| crystal | case | theory | remark | result |
|---|---|---|---|---|
| low-density a-InGaZnO₄ (ρ = 5.24 g/cm³) | O atom (bonded to 2 In and 1 Ga at 1.82 to 2.09 Å), defect-free, melt-quenched sample 8 | r²SCAN with semicore states | such values missed their lab check; a learned potential made the glass | ¹⁷O quadrupolar coupling constant C_Q 5.75 MHz |
| a-InGaZnO (In:Ga:Zn = 3:1:2) | O atom (bonded to 1 In, 1 Ga and 1 Zn; 2.84 Å from the defect) at an O vacancy (charge +2; the missing O was bonded to 1 In and 3 Zn; nearest metals Zn at 2.2 Å, In at 2.3 Å, Zn at 2.5 Å, Zn at 2.5 Å and Zn at 3.4 Å) | r2SCAN | such values missed their lab check; a learned potential made the glass | ¹⁷O quadrupolar coupling constant C_Q 4.75 MHz; ηQ 0.39 |
| amorphous In-Zn-O with In:Zn = 2:1 | O atom (bonded to 3 In and 1 Zn at 1.99 to 2.37 Å), defect-free, melt-quenched sample 1 | r²SCAN with semicore states | such values missed their lab check; a learned potential made the glass | ¹⁷O quadrupolar coupling constant C_Q -1.75 MHz |
| a-InGaZnO (In:Ga:Zn = 2:1:1) | O atom (bonded to 2 In and 1 Zn at 1.91 to 2.11 Å), defect-free, melt-quenched sample 2 | r²SCAN with semicore states | such values missed their lab check; a learned potential made the glass | ¹⁷O quadrupolar coupling constant C_Q 4.39 MHz |